Simulation summary

TPSSh predicts that Tl2CaGeS4 (I-42m) has a calculated band gap of 1.61 eV.

r2SCAN gives Mg2Si2P3As (C2) a mean electron mass of 0.35 electron masses.

MACE-MPA-0 (machine-learned potential) gives HfTaGa (Fmmm) a lowest optical phonon at the zone centre (negative if imaginary) of 55.53 cm⁻¹.

LDA gives Ba2Mg2As2O (I4/mmm) a calculated smallest direct gap of 0.302 eV.

rVV10 gives SnPtS2TeSe (C2/m) a lowest optical phonon at the zone centre (negative if imaginary) of 60.74 cm⁻¹.

vdW-DF predicts that AlRhF6 (R-3) (remark: doubtful) has a mean electron mass of 5.63 electron masses.

SG4 gives TiIrCoGe (I-4m2) (+2% uniaxial strain along [001], other dimensions held) a lowest optical phonon at the zone centre (negative if imaginary) of 116.6 cm⁻¹.

HSE06 predicts that TiV3O6 (R3) has a calculated band gap of 1.17 eV.

LDA gives ordered Ta0.5Nb0.5Mo (P4/mmm) an energy of formation of -0.17 eV per atom.

LDA predicts that hexagonal tungsten silicide has a lowest optical phonon at the zone centre (negative if imaginary) of 157.2 cm⁻¹.

PBEsol predicts that Al2B2AsBi3 (C2) (on the lattice of Ga2B2AsBi3) (remark: without LO-TO splitting) has a top optical phonon of 559 cm⁻¹.

r2SCAN+SOC gives W3NbC4 (Amm2) a density of states within about 0.2 eV of the Fermi level of 0.375 states/eV per atom.

MACE-MPA-0 (machine-learned potential) gives KBa2InBr6 (R3) an energy of formation of -1.95 eV per atom.

LDA predicts that ScPtPdIn (F-43m) (-3.6% biaxial strain in the (111) plane, other dimensions held) has a density of states within about 0.2 eV of the Fermi level of 0.458 states/eV per atom and a mean Fermi velocity of 6.631 10⁵ m/s.

PBEsol predicts that ZnSiN2 (I-42d) has a volume of 10.2 Å³ per atom.

HSE06 gives MgZn3Se3Te (P3m1) (+0.5% biaxial strain in the (11-20) plane) a calculated band gap of 1.46 eV.

HISS predicts that BaScSe2 (R-3m) has a lowest optical phonon at the zone centre (negative if imaginary) of 106.9 cm⁻¹.

r2SCAN predicts that LaCuP2 (I-4m2) has an energy of formation of -1.00 eV per atom.

r2SCAN predicts that Cu2HgSnSe2Te2 (Fmm2) (+0.5% uniaxial strain along [010]) has a density of states within about 0.2 eV of the Fermi level of 0.085 states/eV per atom, an energy relative to the unstrained cell of 0.123 meV/atom and a uniaxial stress, positive in tension of 0.268 GPa.

PET-OMat-S (machine-learned potential) gives MgSn4Se5 (R-3m) a volume of 26.5 Å³ per atom.

PBEsol gives Ca4TeSBr2 (P2/m) a transverse speed of sound in a polycrystal of 2.396 km/s and an elastic Debye temperature of 266.4 K.

WC predicts that LiFe2IO6 (R3) (remark: doubtful: it includes the strain energy of another functional's geometry) has an energy of formation of -1.06 eV per atom.

PET-OMAD-S (machine-learned potential) gives B4PAsSb2 (Amm2) (remark: without LO-TO splitting) a top optical phonon of 688 cm⁻¹.

SevenNet-0 (machine-learned potential) gives Li2AlH5 (P4/mmm) an energy of formation of -0.13 eV per atom.

AM05 gives Hf5FeS6 (P-31m) (remark: not the ground state) a calculated band gap of 0.00 eV.

r2SCAN gives AgCuS (copper silver sulfide) (P6_3/mmc) (on the lattice of NaCuS) (remark: without LO-TO splitting) a top optical phonon of 226 cm⁻¹.

PBEsol gives Cs2SrMnI6 (Fm-3m) a volume of 43.3 Å³ per atom.

PBEsol gives Cs2RbIr3S6 (Cm) a static permittivity of 11.5.

HSE06 gives WP4 (C2/c) a volume of 16.0 Å³ per atom.

HISS+SOC predicts that Cd3Hg2S4Te (Imm2) (+3% biaxial strain in the (100) plane, other dimensions held) has a calculated band gap of 0.70 eV.

EV93 gives In7P4As3 (R3m) a calculated smallest direct gap of 0.673 eV.

r2SCAN predicts that MgIr2Ga (P4/mmm) (+0.75% biaxial strain in the (100) plane) (remark: without LO-TO splitting) has a top optical phonon of 356 cm⁻¹.